Calculated properties

AgO6Ti2Y (space group Pmn21, no. 31) | DFT (PBE) | calculated band gap 1.44 eV
AlGa3SSeTe2 (space group P3m1, no. 156) | r2SCAN+rVV10 (remark: doubtful: it includes the strain energy of another functional's geometry) | formation energy -0.53 eV/atom
Se6TiZr2 (space group C2/m, no. 12) | r2SCAN+D3(BJ) | lattice constant a 13.83 Å | lattice constant b 3.712 Å | lattice constant c 8.863 Å | density 5.345 g/cm³ | mean distance to the nearest neighbour 2.616 Å | β of the conventional cell 105.9 °
CoNi2Si6 (space group P-3m1) | PET-OMat-S (machine-learned potential) | volume 13.1 Å³/atom
ClH4Rb5(001) surface (space group I4/mmm, no. 139), t_film = 12.4 Å | DFT-LDA (remark: doubtful: it includes the strain energy of another functional's geometry) | surface energy 0.14 J/m2
ordered Sn0.75Si0.25O2 (space group Cmmm, no. 65), Cl_O (next to 1 Si and 2 Sn), sublattice concentration 1/16 | SevenNet-l3i5+D3(BJ) (machine-learned potential) | substitution energy 3.26 eV
RuNi3 (space group Pmmn), (100) surface, 6.2 Å film | DFT (PBE) (remark: doubtful: it includes the strain energy of another functional's geometry) | surface energy 2.26 J/m2
FeNi2 (space group I4/mmm), (110) surface, 7.1 Å film | AM05 (remark: doubtful) | spin polarisation near the Fermi level -70.84 %
Ti2CO2 (space group I-4m2), sheet, 3 layers | DFT-LDA | ionization potential 6.98 eV
GeSi5 (space group C2/m) | DFT-LDA | formation energy 0.02 eV/atom
Si2Ta3Zr (space group Pmc21, no. 26) | DFT (PBE) | density of states within about 0.4 eV of the Fermi level 0.590 states/eV per atom
AuCdSn2(10-10) surface (space group P-3m1, no. 164), t_film = 7.8 Å | DFT (PBEsol) | work function 4.25 eV
thortveitite-type Mg2As2O7 (space group C2/m), (110) surface, 10.2 Å film | DFT (PBE) (remark: doubtful: it includes the strain energy of another functional's geometry) | surface energy 0.39 J/m2
CMoW(11-20) surface (space group P3m1, no. 156), t_film = 7.6 Å | DFT (PBEsol) | surface energy 3.52 J/m2
IrRu (space group P-3m1, no. 164) | r2SCAN meta-GGA | density of states within about 0.2 eV of the Fermi level 0.823 states/eV per atom
Al2NiPt(100) surface (space group Pmn21, no. 31), t_film = 8.3 Å | DFT (PBE) | density of states within about 0.2 eV of the Fermi level 0.450 states/eV per atom
ZrSeTe (space group P3m1) | DFT-LDA | density of states within about 0.2 eV of the Fermi level 0.272 states/eV per atom | mean Fermi velocity 4.249 10⁵ m/s
SSiTh (space group I4/mmm, no. 139), Ge_Si, sublattice concentration 1/10 | MACE-MPA-0 (machine-learned potential) | substitution energy -0.21 eV
MgCaO2 (space group R-3m), (10-10) surface, 5.5 Å film | HSE06@PBE | calculated smallest direct gap 3.768 eV
monoclinic AlNbO4 (space group C2/m), (001) surface, 6.2 Å film | DFT (PBE) | ionization potential 6.89 eV
CaIn2 (space group P63/mmc), neutral Ca-on-In antisite, 36-atom cell | PW91 | density of states within about 0.4 eV of the Fermi level 0.245 states/eV per atom
InScZnO4 (space group R3m), (11-20) surface, 8.5 Å film | PW91 | electron affinity 3.30 eV
Al2AsGaSb2 (space group Pm, no. 6), neutral V_As (next to 2 Al and 2 Ga), periodic cell with 24 atoms | DFT (PBE) (remark: doubtful: the moment doesn't fit the electron count, so bands are partly filled on this k-mesh) | net spin moment of the cell 0.781 μB | largest spin moment on one atom 0.084 μB
I2O6Zn (space group P3, no. 143), two-dimensional structure, number of layers: 2 | PBE+D3(BJ) | cleavage energy 0.90 J/m2
α-F2Pb(001) surface, t_film = 15.7 Å | HSE06@PBE | electron affinity 1.93 eV
altaite (PbTe), (001)-oriented surface, t_film = 19.3 Å | DFT (PBEsol) | surface energy 0.24 J/m2
MoNbSi8Ti2 (space group C222, no. 21) | DFT (PBE) | density of states within about 0.4 eV of the Fermi level 0.348 states/eV per atom | energy of mixing from TiMoSi4 and TiNbSi4 in the F222 structure 3.040 meV/atom
NbTiN2 (space group P-3m1), (10-10) surface, 7.6 Å film | DFT (PBEsol) | calculated band gap 0.00 eV
Co4Sb4TiZr3 (space group P-43m, no. 215) | LAK | electron effective mass 1.78 m_e
N2SiZn(11-20) surface (space group R3m, no. 160), t_film = 6.2 Å | DFT-LDA (remark: doubtful: it includes the strain energy of another functional's geometry) | surface energy 1.66 J/m2
CaNi2Si2(100) surface (space group I4/mmm, no. 139), t_film = 8.0 Å | DFT-LDA | work function 4.20 eV
6H-SZn, neutral V_S (site 2 of 3), 36-atom cell, Zn-rich growth conditions | DFT (PBE) | formation energy 1.93 eV